Calculated properties

Within r2SCAN+rVV10, the etch step (*Si)(*SiF)SiF2 + H2O(g) → (*Si)SiF2(OH) + *SiHF (H2O breaking the Si-Si chain bond; once the site has reacted with 1 F2) on F-terminated Si(110) (one F per surface Si atom) (in-plane cell area of 1.25 nm²) is found to have a Δμ⊥ per cell (initial surface → TS, outward positive) of 0.27 e Å, a Hirshfeld charge of the reacting O in the TS of -0.14 e, a Hirshfeld charge of the reacting H in the TS of 0.07 e and an out-of-plane dipole change per cell with the reaction products still adsorbed (relative to the surface before reaction, positive outwards) of 0.20 e Å.

The etch step (*O)3SiF + HCl(g) → (*O)2SiClF + *OH (HCl breaking the Si-O back bond) on a-SiO2 surface at a coverage of 4.1 F nm⁻² (Si site with initial bond lengths Si-F 1.56 Å and Si-O 1.61, 1.62, 1.64 Å, breaking the 1.64 Å bond, 1.45 nm² cell) was studied in r2SCAN+rVV10 (remark: one patch of a glass that a learned potential made; one site of one small amorphous model; the surface is metastable, as it has a lower form), where its Δμ⊥ per cell (initial surface → TS, outward positive) equals -0.31 e Å and its out-of-plane dipole change per cell with the reaction products still adsorbed (relative to the surface before reaction, positive outwards) equals 0.01 e Å.